| Crystal | Symmetry | System | Method | Remark | Result |
|---|---|---|---|---|---|
| PdCu4Zn5 | P4/mmm | - | PBEsol | - | elastic constant C33 147.3 GPa; elastic constant C44 94.59 GPa; VRH Poisson's ratio 0.386 |
| Sc2ZrCoCu2Al3 | Amm2 | (010) surface, 17.0 Å film | HISS | - | E_vac − E_F 3.35 eV |
| AcFBrI | - | two-dimensional (2D) nanosheet | r²SCAN | doubtful | ionisation energy 7.00 eV |
| Mg6InGa5 | C2/m | - | PET-MAD-S 1.6 (machine-learned potential) | - | lowest optical-branch frequency at the BZ center (negative for an imaginary mode) 52.95 cm⁻¹ |
| OsTlCl6 | R-3m | v_Tl^{×} center, 32-atom host supercell | HSE06 | - | theoretical widest gap in the density of states around E_F 1.259 eV; theoretical gap between the highest occupied and lowest unoccupied levels 0.043 eV; total spin moment per cell 0.996 Bohr magnetons; maximum local spin moment 1.872 Bohr magnetons |
| Nb2CoSi2 | C2/m | Fe_Co center, 1/6 substitution | HSEsol | - | electronic DOS in a window of about ±0.4 eV centered on the Fermi energy 0.360 states/eV per atom |
| H4FeNBr3 | P63 | P substituting for N, 1 in 4 | r²SCAN | - | a-axis lattice constant 7.507 Å; unit-cell parameter c 6.315 Å; ⟨d_NN⟩ (dopant site, 4-fold coordination) 1.399 Å; atomic volume change ΔΩ/Ω_0 -0.024 % |
| Hf2TaS4Se2 | P3m1 | neutral S vacancy (site 2 of 4), 36-atom cell, from the pure elements | HSE06 | doubtful: it includes the strain energy of another functional's geometry | E_f 2.17 eV |
| MnFe2Ge | - | (110)-cut slab, approximately 8 Å thick | HSE06 | - | electronic DOS in a window of about ±0.2 eV centered on the Fermi energy 0.289 states/eV per atom; spin polarisation near the Fermi level 7.52 %; maximum local spin moment 3.861 Bohr magnetons |
| La3Al4Si6 | P-3m1 | - | HSE06 | - | electronic DOS in a window of about ±0.4 eV centered on the Fermi energy 0.285 states/eV per atom |
| sodium diselenide | P63/mmc | Sb_Se center, 1/16 substitution | mBEEF | doubtful: it includes the strain energy of another functional's geometry | energy of substitution 1.88 eV |
| CrMnSe4 | P2/m | sheet, 2 layers | optPBE-vdW | - | E_vac − E_F 5.70 eV |
| SrPb4Se5 | Immm | - | PBEsol | - | formation energy per atom -0.84 eV atom⁻¹ |
| SrB2C2 (100) surface | P4/mbm | 8.1 Å thick layer | r2SCAN+D3(BJ)-ATM+SOC | doubtful: it includes the strain energy of another functional's geometry | surface energy γ 2.04 J m-2 |
| SrZnGa2 (001) surface | Cmcm | 10.1 Å thick layer | r2SCAN+SOC | doubtful: it includes the strain energy of another functional's geometry | surface energy γ 0.95 J m-2 |
| Zr5CoPb3 | P63/mcm | Au_Co center, 1/4 substitution | BEEF-vdW | - | electronic DOS in a window of about ±0.4 eV centered on the Fermi energy 0.856 states/eV per atom; spin polarisation near the Fermi level 0.53 %; total spin moment per cell 1.752 Bohr magnetons; maximum local spin moment 0.623 Bohr magnetons |
| IrRhZnGa | F-43m | Pd substituting for Ir, 25% Pd | PBEsol | - | electronic DOS in a window of about ±0.4 eV centered on the Fermi energy 0.230 states/eV per atom |
| Ag2Zn4AlGaSe8 | Amm2 | - | LDA | doubtful: it includes the strain energy of another functional's geometry | mixing energy relative to AgZn2AlSe4 and AgZn2GaSe4 in the I-42m structure 0.235 meV per atom |
| Nb4VSn2 | R-3m | (0001) surface, 13.1 Å film | HSE06 | - | E_vac − E_F 4.12 eV |
| Y2O2BrI | P4mm | two-dimensional (2D) nanosheet, layer number N = 1 | MS0 | doubtful | electron affinity (EA) 2.37 eV |
| Hf3Zr2SSe9 | P3m1 | neutral Hf-on-Zr antisite (site 2 of 2), 45-atom cell, from the pure elements | rVV10 | - | E_f 0.11 eV |
| La2FeAlO6 (100) surface | I4/m | 5.4 Å thick layer | HSE06 | not the ground state | ionisation energy 5.99 eV |
| V4InC2As | P-6m2 | Cr_V center (site 2 of 2), 1/16 substitution | SOGGA | - | energy of substitution 0.86 eV |
| CsAg3Te2 | C2/m | - | MACE-MPA-0 (machine-learned potential) | doubtful: it relaxed to a cell whose proportions differ from the given one's by over 8% | atomic volume 40.3 A^3/atom |